Computed values

PBEsol gives Fr2LuInI6 in Fm-3m a formation enthalpy of -1.40 eV per atom. r2SCAN gives Al4NP2As in Pmm2 a formation enthalpy of -0.71 eV per atom. MACE-MPA-0 (machine-learned potential) predicts that Ni3CuSi2 in P6/mmm has a formation enthalpy of -0.25 eV per atom. r2SCAN gives BaCO3 in Imm2 a formation enthalpy of -2.42 eV per atom. In experiments on BaCO3 (witherite, Pnma), the formation enthalpy is -1213 kJ/mol (298 K).